Simulation summary

According to MACE-MPA-0 (machine-learned potential), CdSnS2 (P-6m2, no. 187) (remark: doubtful: it includes the strain energy of another functional's geometry) has a formation energy from the elements of -0.29 eV atom⁻¹.
At the GGA-PBE level, CuGaF4 (Cmmm, no. 65) shows a formation energy from the elements of -2.04 eV atom⁻¹.